Calculated properties

With DFT (r2SCAN), we obtain for one extra S atom in CoSi2 (No. 225) (Co-site kick-out, with the displaced Co kept in the cell) (remark: not checked against measurements; probably only metastable against splitting into two defects) a defect formation energy relative to the lowest-energy S site at the Co-rich limit where a native defect becomes spontaneous of 1.36 eV, a defect formation energy relative to the lowest-energy S site at the Si-rich limit where a native defect becomes spontaneous of 1.58 eV and a ΔE_f relative to the most stable S site (midpoint chemical potentials) of 1.13 eV.